crystal & case & functional & remark & log10 of the ratio of the uptake rate on Mo(110) to that on Si3N4 at 150 °C & log10 of the ratio of the uptake rate on Mo(110) to that on Si3N4 at 250 °C & log10 of the ratio of the uptake rate on Mo(110) to that on Si3N4 at 350 °C \\
\hline
bare Mo(110) versus amorphous Si3N4 with 4.3 NH2 and 4.3 NH per nm² & initial uptake of bis(cyclopentadienyl)dihydridomolybdenum after the inhibitor bis(dimethylamino)dimethylsilane (100 Pa; a layer with a one-molecule gap in each cell wherever it stays), precursor at 10 Pa & transition-state theory on rev-vdW-DF2//r²SCAN+rVV10 (no better than guessing on published processes) & this method missed its lab check on sticking probabilities; first steps on ideal surfaces, not a film's selectivity; one patch of a glass that a learned potential made; the slab has a lower form; this approach missed its lab check on selectivity; uptake on Mo(110) may be too high & 21.3 & 18.3 & 16.2 \\